Compound, Symmetry, System, Theory, Remark, Result
CrRh2Sn, "I4/mmm, No. 139", "Bi substituting for Sn (Bi_{Sn}), 1 in every 8 substituted", DFT-PBEsol, -, lattice constant a 4.035 Å; lattice constant c 7.285 Å; mean distance from the doped site to its 12 nearest neighbours 2.796 Å; change in volume per atom 0.771 %
AlSc2Si2, "C2/m, No. 12", "Sb substituting for Si (Sb_{Si}), 1 in every 12 substituted", DFT-r2SCAN, -, lattice constant a 6.865 Å; lattice constant b 8.080 Å; lattice constant c 3.940 Å; mean distance from the doped site to its 9 nearest neighbours 2.838 Å; change in volume per atom 2.332 %
D019 Fe3Sn, P63/mmc, "Mg substituting for Sn, 1 in 6", DFT-r2SCAN, "doubtful: the cells may differ in a second way, such as a distortion that only some of them made, so their differences needn't come from the stated change", lattice constant a 5.478 Å; lattice constant c 4.325 Å; mean distance from the doped site to its 12 nearest neighbours 2.733 Å; change in volume per atom -0.805 %
Hf2CoNi, P4/mmm, "Ti substituting for Hf, 1 in 16", DFT-r2SCAN, -, lattice constant a 4.443 Å; lattice constant c 3.120 Å; mean distance from the doped site to its 8 nearest neighbours 2.598 Å; change in volume per atom -0.931 %
LaLuCu2O2Se2, P4mm, "F substituting for O, 1 in 8", DFT-r2SCAN, -, lattice constant a 3.929 Å; lattice constant c 8.766 Å; mean distance from the doped site to its 4 nearest neighbours 2.419 Å; change in volume per atom -0.258 %
Nb3Ta10, "P-1, No. 2", -, DFT-r2SCAN, -, lattice constant a 5.477 Å; lattice constant b 5.490 Å; lattice constant c 8.082 Å; density 14.78 g/cm³; mean distance to the nearest neighbour 2.840 Å; shortest distance between two atoms 2.819 Å
Ca3IrAl3Si2, -, "(10-10) film, about 12 Å thick (on the ordered crystal's own axes)", DFT-PBEsol, -, lattice constant a 4.303 Å; lattice constant b 6.843 Å; mean distance to the nearest neighbour 2.713 Å; height between the outermost atoms 11.05 Å
ZrIrIn5, P4/mmm, -, DFT-r2SCAN, -, lattice constant a 4.575 Å; lattice constant c 7.304 Å
Ge4Pd2Pt, "P-1, No. 2", -, DFT-r2SCAN, -, lattice constant a 3.438 Å; lattice constant b 6.317 Å; lattice constant c 6.356 Å; density 9.677 g/cm³; mean distance to the nearest neighbour 2.511 Å; mean distance from Pt to its 6 nearest neighbours 2.533 Å
CoFe5MnNi5, "P4mm, No. 99", "Cr substituting for Fe (Cr_{Fe}) (site 4 of 5), 10% Cr doping", DFT-PBEsol, doubtful, lattice constant a 2.458 Å; lattice constant c 21.24 Å; mean distance from the doped site to its 12 nearest neighbours 2.473 Å; change in volume per atom 0.780 %
C3Ta2Ti, "Pmmm, No. 47", "N substituting for C (N_{C}) (site 2 of 4), 16.7% N doping", DFT-r2SCAN, -, lattice constant a 3.120 Å; lattice constant b 4.400 Å; lattice constant c 9.378 Å; mean distance from the doped site to its 6 nearest neighbours 2.233 Å; change in volume per atom -0.737 %
Ge11Si5, "Cm, No. 8", "Sb substituting for Ge (Sb_{Ge}) (site 2 of 11), 9.09% Sb doping", DFT-r2SCAN, -, lattice constant a 26.35 Å; lattice constant b 4.020 Å; lattice constant c 6.894 Å; mean distance from the doped site to its 4 nearest neighbours 2.638 Å; change in volume per atom 3.833 %
Nb2Si2V, "P4/mbm, No. 127", -, DFT-r2SCAN, -, lattice constant a 6.506 Å; lattice constant c 3.538 Å; density 6.495 g/cm³; mean distance to the nearest neighbour 2.484 Å; shortest distance between two atoms 2.397 Å
MgNi9Sb2, P4/mmm, -, DFT-PBEsol, -, lattice constant a 3.663 Å; lattice constant c 10.87 Å
Hf3N5TiZr, "R3m, No. 160", "C substituting for N (C_{N}) (site 2 of 5), 1 in every 20 substituted", DFT-r2SCAN, -, lattice constant a 3.182 Å; lattice constant c 38.83 Å; mean distance from the doped site to its 6 nearest neighbours 2.257 Å; change in volume per atom 0.362 %
stannite-type Cu2HgSnTe4, -, "Mo substituting for Cu (Mo_{Cu}), 1 in every 8 substituted", DFT-r2SCAN, -, lattice constant a 6.279 Å; lattice constant c 12.52 Å; mean distance from the doped site to its 4 nearest neighbours 2.613 Å; change in volume per atom 1.852 %
KNaO2Zn, "C2/c, No. 15", "Se substituting for O (Se_{O}), 5% Se doping", DFT-HSE06, -, lattice constant a 7.037 Å; lattice constant b 9.927 Å; lattice constant c 5.547 Å; mean distance from the doped site to its 4 nearest neighbours 2.572 Å; change in volume per atom 4.237 %
Sc3InAl3N7, Cm, "Zr substituting for Sc (site 3 of 3), 1 in 9", DFT-r2SCAN, -, lattice constant a 9.623 Å; lattice constant b 4.425 Å; lattice constant c 6.870 Å; mean distance from the doped site to its 6 nearest neighbours 2.227 Å; change in volume per atom 0.517 %
cobalt tellurite, "Pnma, No. 62", -, DFT-HSE06, not the ground state, lattice constant a 6.017 Å; lattice constant b 7.522 Å; lattice constant c 5.352 Å; density 6.431 g/cm³; mean distance to the nearest neighbour 1.942 Å; mean distance from Co to its 6 nearest neighbours 2.168 Å
h-GaTe, -, "Au substituting for Te, 1 out of 16", r2SCAN+D3(BJ), -, lattice constant a 4.054 Å; lattice constant c 16.83 Å; mean distance from the doped site to its 3 nearest neighbours 2.523 Å; change in volume per atom -1.733 %
CrRaS2, -, "(001)-oriented film, thickness t ≈ 9 Å (ordered-cell indices)", DFT-PBEsol, -, lattice constant a 4.597 Å; mean distance to the nearest neighbour 2.600 Å; height between the outermost atoms 6.242 Å
NbSn2Te8Zr, "Pm, No. 6", -, r2SCAN+D3(BJ), -, lattice constant a 7.343 Å; lattice constant b 3.891 Å; lattice constant c 13.24 Å; density 6.332 g/cm³; mean distance to the nearest neighbour 2.859 Å; β of the conventional cell 90.17 °
InSbSe2, "R-3m, No. 166", "Br substituting for Se (Br_{Se}), 1 in every 14 substituted", DFT-r2SCAN, -, lattice constant a 4.277 Å; lattice constant c 21.23 Å; mean distance from the doped site to its 6 nearest neighbours 3.195 Å; change in volume per atom 2.588 %
CrF6K2Li, "Fm-3m, No. 225", "Tl substituting for K (Tl_{K}), 1 in every 8 substituted", DFT-r2SCAN, -, lattice constant a 7.960 Å; mean distance from the doped site to its 12 nearest neighbours 2.866 Å; change in volume per atom 1.317 %
GaI3Na2, "C2/m, No. 12", -, DFT-HSE06, -, lattice constant a 8.027 Å; lattice constant b 13.93 Å; lattice constant c 4.628 Å
D019 SnTi3, -, "As substituting for Sn (As_{Sn}), 1 in every 6 substituted", DFT-r2SCAN, -, lattice constant a 5.846 Å; lattice constant c 4.724 Å; mean distance from the doped site to its 12 nearest neighbours 2.852 Å; change in volume per atom -1.993 %
Ba4Ca3Sr, "P4/mmm, No. 123", "Zr substituting for Sr (Zr_{Sr}), 1 in every 4 substituted", DFT-r2SCAN, -, lattice constant a 6.765 Å; lattice constant c 9.416 Å; mean distance from the doped site to its 8 nearest neighbours 3.861 Å; change in volume per atom -3.990 %
germanium carbide, "P3m1, No. 156", "Sb substituting for Ge (Sb_{Ge}) (site 5 of 5), 20% Sb doping", DFT-r2SCAN, -, lattice constant a 3.272 Å; lattice constant c 15.11 Å; mean distance from the doped site to its 4 nearest neighbours 2.439 Å; change in volume per atom 17.47 %
Mg3Zr4, "I4/mmm, No. 139", -, DFT-r2SCAN, -, lattice constant a 3.079 Å; lattice constant c 34.13 Å; density 4.493 g/cm³; mean distance to the nearest neighbour 3.079 Å; shortest distance between two atoms 3.079 Å
MoSi2-type PdTi2, -, "Pt substituting for Pd (Pt_{Pd}), 5.56% Pt doping", DFT-r2SCAN, -, lattice constant a 3.104 Å; lattice constant c 9.919 Å; mean distance from the doped site to its 8 nearest neighbours 2.727 Å; change in volume per atom -0.027 %
LaP2Rh2, "Fmmm, No. 69", -, DFT-r2SCAN, -, lattice constant a 5.940 Å; lattice constant b 5.943 Å; lattice constant c 19.26 Å
InAl5AsSb5, P3m1, "Cd substituting for Al (site 1 of 5), 1 in 20", DFT-r2SCAN, -, lattice constant a 4.367 Å; lattice constant c 21.39 Å; mean distance from the doped site to its 4 nearest neighbours 2.773 Å; change in volume per atom 0.581 %